Computed values

compound; symmetry; system; functional; result
(101)-oriented ordered Mg0.5Cd0.5SnP2 surface; I-4; -; r²SCAN+rVV10; surface energy 0.88 J/m2
ScAlO3; R-3; temperature: 300; Boltzmann equation in r²SCAN; "Tr(κL)/3 (r2SCAN, T = 300 K) 15.1 W/(m·K); lattice contribution to the thermal conductivity along the least conducting axis at room temperature, calculated by solving the BTE with the r²SCAN functional 14.95 W/(m·K); κL,max/κL,min at room temperature (r2SCAN, BTE) 1.02; mean relative phonon linewidth at room temperature (BTE, r2SCAN) 1.36 %; fraction of the phonon thermal conductivity carried by interband tunneling at room temperature (r2SCAN BTE) 3.99 %"